{"formula": "InGaCrAlO6", "sg": "R3", "case": "magnetic configuration: parallel", "xc": "hybrid DFT (HSE06)", "net spin moment [μB per atom]": 0.3}